| compound | system | theory | remark | result |
|---|---|---|---|---|
| amorphous HfO2 with 6.7 OH per nm² | (cyclopentadienyl)tris(dimethylamido)hafnium adsorbed on a full inhibitor layer of 1-hexyne (bound by BuCCH + OH* → C6H9* + H2O; 5.0 per nm²), 1.19 nm² cell | r2SCAN+rVV10 | not checked against measurements; one patch of a glass that a learned potential made | molecular adsorption energy (negative if bound) -0.82 eV |
| bare W(110) surface | tris(methylcyclopentadienyl)yttrium adsorbed on a full inhibitor layer of aniline (bound by aniline → C6H6N* + ½ H2; 2.7 per nm²), less one molecule per cell,, slab cell with a surface area of 1.48 nm² | transition-state theory on rev-vdW-DF2//r2SCAN+rVV10 | not checked against measurements; with estimated vibrations | Arrhenius activation energy of molecular desorption (250 °C) 1.50 eV; log10 of the rate constant of molecular desorption in s⁻¹ (150 °C) 2.0; log10 of the rate constant of molecular desorption in s⁻¹ (250 °C) 5.4; log10 of the rate constant of molecular desorption in s⁻¹ (350 °C) 7.7 |